Formula & Case & Theory & Remark & Result \\
\hline
2H-aluminium nitride & defect pair of a Ga dopant on an Al site and a Hf dopant on an Al site, charge 0, spin 1/2, about C1 symmetry, nucleus: N with 4 Al at 1.87 to 1.90 Å, 3.56 Å from the atom with the most spin & DD-PBE0 on HSE06 geometries & - & isotropic part of the nitrogen-14 hyperfine tensor 25.7 MHz; ¹⁴N dipolar HFCC A_dip (A∥ = A_iso + 2A_dip) 1.79 MHz; spin density integrated over the atom's Voronoi cell 0.050 electrons \\
a-In-Zn-O (cation ratio In:Zn = 1:2) & Zn atom (bonded to 4 O; 2.61 Å from the defect) at interstitial H (charge +1; as a hydroxyl; nearest metals Zn at 2.3 Å, Zn at 2.4 Å, Zn at 2.6 Å, Zn at 2.6 Å and Zn at 2.6 Å) & DFT (r2SCAN) & not checked against measurements; a learned potential made the glass; without the cell's charged background, about 0.2 eV higher per unit of positive charge; with the core hole its sign may differ & initial-state contribution to the Zn 1s binding energy shift from the average over Zn atoms in the defect-free film 0.43 eV; initial-state ΔBE(Zn 1s) vs. the same atom without the defect 0.34 eV \\
4-cation-layer free-standing (110) slab of α-PbO2-structured GeO2 (Pbcn) & indexed in a 4.3 × 5.3 × 4.8 Å basis, double-sided H2O adsorption, 2 per side per 33 Å² cell & r2SCAN+rVV10 & not checked against measurements & relative energy (bulk P42/mnm rutile plus free H2O at 0 K taken as zero) 16.8 meV per cation; energy of the parent bulk crystal relative to bulk rutile (P42/mnm) 99.7 meV per cation \\
ZrSiO4 (amorphous) & reaction Zr-O + NH3 → Zr-NH2 + H-O of one molecule with one Zr-O bond, lowest obtained in a survey of bonds of the same type & r2SCAN on r2SCAN+rVV10 geometries & barely checked against measurements; a learned potential made the glass; probably about 0.2 eV too low, to judge by coupled cluster on molecules; the search is unsure in glasses with a metal; the attacked bond doesn't fully break & relative TS energy ΔE_TS (w.r.t. the gas-phase reactant and guest-free glass) 0.32 eV \\
oxidation of the Ge–Ge bond in the germanium cluster model GeH2(GeH3)–GeH3 by HO2⁻ in aqueous solution & 4 additional explicit water molecules, 1 M etchant, single-step oxidation & LC-ωPBE-D3(BJ)/SMD//B3LYP-D4 & this method missed its lab check & G(reactant complex) − G(separated reactants) at 25 °C 15.0 kJ/mol; relative Gibbs energy of the TS referenced to separated reactants (2 Ge-O bonds formed, Ge-Ge bond broken, O-O bond broken, H transferred, 25 °C) 151.6 kJ/mol; Gibbs free energy of the product complex relative to the separated reactants at 25 °C -323.0 kJ/mol \\
a-In-Zn-O (cation ratio In:Zn = 5:1) & O atom (bonded to 4 In; 3.61 Å from the defect) at an O vacancy (charge +2; the missing O was bonded to 3 In; nearest metals In at 2.5 Å, In at 2.6 Å, In at 2.6 Å, In at 3.4 Å and In at 3.4 Å) & DFT (r2SCAN) & not checked against measurements; a learned potential made the glass; without the cell's charged background, about 0.2 eV higher per unit of positive charge; with the core hole its sign may differ & initial-state contribution to the O 1s binding energy shift from the average over O atoms in the defect-free film 0.59 eV; initial-state ΔBE(O 1s) vs. the same atom without the defect 0.41 eV \\
the reaction Si2Cl6* → SiCl2SiCl3* + Cl* on Si/Ti-terminated C54-TiSi2(131) (axes a < b < c) & - & rev-vdW-DF2 & the saddle is mainly another motion than the bond's breaking & Si–Cl distance in the transition state, breaking bond 2.07 Å; rigid-slab imaginary frequency at the first-order saddle point, given as a positive number 59 cm^-1; transition-state net Bader charge of the adsorbate -0.36 e; ZPE difference between transition state and initial state -0.02 eV \\
amorphous Al2O3 surface at a coverage of 7.2 OH per nm² & surface Al atom (bonded to 4 O, and to O of the adsorbate; 1.1 Å below the adsorbate-free surface's top heavy atom) beside intact adsorbed Hf(MeCp)2Me(OMe), surface coverage 0.45 nm⁻² & r2SCAN ΔSCF on r2SCAN+rVV10 geometries & its lab check passed, but had no case like this; one small patch, and a learned potential made the glass; the surface is metastable, as it has a lower form; a bond of the surface opens & ΔE_B(Al 2p3/2) relative to the substrate line 0.28 eV; ΔBE_initial(Al 2p3/2) vs. substrate peak 0.13 eV; final-state component of the Al 2p3/2 CLS (referenced to the substrate line) 0.15 eV \\
inward hopping of N at the Si termination of ZrSi2(021) & axes c < a < b, 1.6 N atoms/nm², from its most stable site up to 2.58 Å deep to that 2.58 to 5.16 Å deep & r2SCAN+rVV10 on rescaled rev-vdW-DF2 geometries & not checked against measurements; a host atom moved far off its site; not the effective barrier, as the route passes a lower minimum that would trap the atom & saddle-point energy relative to the initial site, ZPE not included 1.54 eV \\
V_O defect in amorphous In-Ga-Mg oxide, In/Ga/Mg = 1/1/1 & - & DD-PBE0 & a learned potential made the glass; not checked against measurements; at some sites another trap is over 1 eV lower & site-to-site standard deviation of the +2/0 thermodynamic transition level 0.33 eV; σ of ε(+2/0) over sites, after any downhill hop at each charge 0.26 eV; inter-site standard deviation of the ε(+2/0) transition level, same-site charge states 0.38 eV \\
ScF3(100) surface at a six-coordinate site & ligand transfer F* + Hacac → acac* + HF, which hands acac to a top Sc atom (originally bonded to 6 F), surface unit cell of 1.62 nm² & rev-vdW-DF2//r2SCAN+rVV10 & r2SCAN+rVV10 missed its lab check on barriers; a higher saddle may lie on the way; a lower path may exist; a more strongly bound state lies off this path; the barrier may be largely the molecule's release from another site; the saddle covers only part of the step & E_a,overall (largest rise from any state to a later one, incl. desorption) 0.90 eV \\
CaMgSi2O6 (amorphous) & one H2O molecule, lowest-energy site in one cell, centered 2.16 Å from the nearest atom of the pristine glass, shortest contact H–O 1.51 Å & PBE0-D3(BJ) on r2SCAN+rVV10 geometries & not checked against measurements; a learned potential made the glass; bonds of the glass change; for the intact gas, which may also react with the glass & solution energy E_sol (gas-phase reference, negative = bound) -0.94 eV \\